According to HSE06, a (11-20)-oriented intermetallic GaAlBi2 surface (space group R3m) (6.7 Å thick) (remark: doubtful) has a theoretical minimum direct energy gap of 0.639 eV. According to PBEsol, Ta2Re3W2 (space group Cm) has an E_form of -0.1 eV/atom. According to r²SCAN, a neutral Cu interstitial defect (Cu_i) in indium aluminum nitride (In2AlN3) (space group R3) (24-site supercell) has a maximum atomic displacement in the host lattice of 0.283 Å. At the HISS level, MoAl3Cu2 (space group Imm2) shows a cell volume per atom of 14 Å3/atom.